## monoclinic HfO2 [P21/c], Ag on Hf's site, charge +2, spin 1/2, about C1 symmetry, nucleus: O with 3 Hf at 2.15 to 2.21 Å, with the most spin
PBEsol on HSE06 geometries results
¹⁷O hyperfine coupling (Axx + Ayy + Azz)/3: -22.1 MHz
uniaxial hyperfine constant b of the oxygen-17 nucleus (A∥ = a + 2b): -78.7 MHz
¹⁷O CQ: -7.25 MHz
spin density integrated over the atom's Voronoi cell: 0.519 electrons

## sapphire (Al2O3), Si–Si complex (Si_{Al}–Si_{Al}), charge -1, spin 1/2, about C3 symmetry, nucleus: O with 4 Al at 1.87 to 1.98 Å, 2.69 Å from the atom with the most spin, mean of 3 alike
PBEsol on HSE06 geometries results
remark: this charge is never the stable one
¹⁷O hyperfine coupling (Axx + Ayy + Azz)/3: -55.1 MHz
uniaxial hyperfine constant b of the oxygen-17 nucleus (A∥ = a + 2b): -7.48 MHz
¹⁷O CQ: 2.05 MHz
spin density integrated over the atom's Voronoi cell: 0.065 electrons